{"formula": "W3NbTa2C4", "sg": "Pm", "xc": "RPA@r2SCAN", "remark": "doubtful: it includes the strain energy of another functional's geometry", "formation energy [eV/atom]": -0.4}
{"formula": "Ca2Sn2AsP", "sg": "P4mm", "xc": "LAK", "remark": "doubtful: it includes the strain energy of another functional's geometry", "formation energy [eV/atom]": -0.7}
{"formula": "YFrTe2", "sg": "P6_3/mmc", "xc": "PBEsol", "formation energy [eV/atom]": -1.4}
{"formula": "GaGeSb2", "sg": "R-3m", "xc": "LAK", "formation energy [eV/atom]": 0.2}
{"formula": "Sc4PS3", "sg": "Pm-3m", "xc": "LDA", "formation energy [eV/atom]": -2.1}
{"formula": "PtNiAs2", "sg": "P-3m1", "xc": "RPA@r2SCAN", "formation energy [eV/atom]": -0.3}
{"formula": "In2Au2ZrScMg2", "sg": "P-4m2", "xc": "PET-OMat-S (machine-learned potential)", "formation energy [eV/atom]": -0.4}
{"formula": "CuAuCdGeTe4", "sg": "I-4", "xc": "r2SCAN", "formation energy [eV/atom]": -0.2}